- HfSeS [P-3m1]: optB88-vdW hole conductivity effective mass (directional harmonic mean) 0.273 m₀
- matlockite-type SrFBr [P4/nmm]: r2SCAN electron band mass 0.52 m₀
- magnesium monosulfide [P63mc], biaxially strained by +2.4% in the (0001) plane: LDA ε_zz (z normal to the (0001) plane) -2.414 %
- ZrAl2ZnN4 [Pm]: PET-OMat-S (machine-learned potential) (remark: without LO-TO splitting) maximum zone-center phonon frequency (no LO-TO splitting) 738 cm^-1